With rev-vdW-DF2, we obtain for the elementary step CH3C(CH)OH* + * → CH3C(C)OH* + H* on Rh(211) (remark: this method missed its lab check) a forward barrier Ea,fwd, referenced to the adsorbed reactant of 0.48 eV.
With optB88-vdW//rev-vdW-DF2, we obtain for the elementary step SiCl3CH3* + * → SiCl2CH3* + Cl* on NbSi2(10-12) with Si termination (remark: the same calculation in rev-vdW-DF2 missed its lab check) a forward barrier Ea,fwd, referenced to the adsorbed reactant of 0.57 eV and a TS energy vs. gas-phase reactant of 0.03 eV.
Calculations on the dissociation step *CH2C(CH2)CO → *CH2CCH2 + *CO on the (10-11) facet of Ru with r²SCAN+rVV10//rev-vdW-DF2 (remark: the same calculation in rev-vdW-DF2 missed its lab check) yield a forward barrier Ea,fwd, referenced to the adsorbed reactant of 0.60 eV.
Calculations on CCCCC* dissociation into CCC* and C2* on the Al/Co-terminated CoAl(110) surface with rev-vdW-DF2 (remark: this method missed its lab check) yield a forward barrier Ea,fwd, referenced to the adsorbed reactant of 1.40 eV.
Calculations on the elementary step HCOOH* → HCO* + OH* on Mo(110) at an Br precoverage of 5.3 nm⁻² (lateral cell area: 1.12 nm²) with r²SCAN+rVV10//rev-vdW-DF2 (remark: the same calculation in rev-vdW-DF2 missed its lab check on clean surfaces' barriers; the layer rearranges into a higher form than its reference, and a lower one may exist) yield a forward barrier Ea,fwd, referenced to the adsorbed reactant of 0.28 eV, a transition-state energy relative to the separately adsorbed products of 1.78 eV and an ETS(covered) − ETS(clean), both relative to the gas phase of 0.63 eV.
With RPBE//rev-vdW-DF2, we obtain for the reaction (Cp)* → cyclo[CCHCHCHCH]* + H* on Al/Ni-terminated NiAl(110) (remark: the barrier may be too low, as DFT didn't follow the whole path) a forward barrier Ea,fwd, referenced to the adsorbed reactant of 0.89 eV.
Calculations on the elementary step CH3NHCH2* + * → CH3NHCH* + H* on Ir(111) with RPBE//rev-vdW-DF2 yield a forward barrier Ea,fwd, referenced to the adsorbed reactant of 0.56 eV.
With r²SCAN+rVV10//rev-vdW-DF2, we obtain for CH3C* → CH2C* + H* on the Si-terminated tetragonal MoSi2(112) surface (remark: the same calculation in rev-vdW-DF2 missed its lab check) a forward barrier Ea,fwd, referenced to the adsorbed reactant of 1.39 eV.
Calculations on the surface reaction SiCl3I* → SiCl2I* + Cl* on the Si-terminated MnP-type RhSi(011) surface (axes b < a < c) with rev-vdW-DF2 (remark: this method missed its lab check; further bonds break past the saddle) yield a forward barrier Ea,fwd, referenced to the adsorbed reactant of 0.28 eV and a TS energy vs. gas-phase reactant of -0.40 eV.
With r²SCAN+rVV10//rev-vdW-DF2, we obtain for the reaction Al(N(CH3)2)Cl* → Al(N(CH3)2)* + Cl* on Al-terminated γ-TiAl(110) (remark: the same calculation in rev-vdW-DF2 missed its lab check; the slab's lower magnetic state isn't used) a forward barrier Ea,fwd, referenced to the adsorbed reactant of 0.94 eV.
Calculations on the reaction SiBr2N(CH3)2* → N(CH3)2* + SiBr2* on Si-terminated TaSi2(10-12) with RPBE//rev-vdW-DF2 yield a forward barrier Ea,fwd, referenced to the adsorbed reactant of 0.85 eV.
Calculations on the elementary step SiFI2* + * → SiI2* + F* on NiSi2(111) with Si termination with rev-vdW-DF2 (remark: this method missed its lab check; a reactant or product has no intact minimum) yield a forward barrier Ea,fwd, referenced to the adsorbed reactant of 0.96 eV.
With r²SCAN+rVV10//rev-vdW-DF2, we obtain for the loss of one H atom from adsorbed CH3C(CH)OH to the Ni/Si-terminated NiSi(111) surface, leaving CH3C(CH)O* and H* (remark: the same calculation in rev-vdW-DF2 missed its lab check) a forward barrier Ea,fwd, referenced to the adsorbed reactant of 0.64 eV.
With RPBE//rev-vdW-DF2, we obtain for the reaction Mo((CH3)3CN)* → Mo(CH3C(CH2)(CH3)N)* + H* on Mo/N-terminated β-Mo2N(001) (remark: the program warned about an electronic state) a forward barrier Ea,fwd, referenced to the adsorbed reactant of 1.07 eV.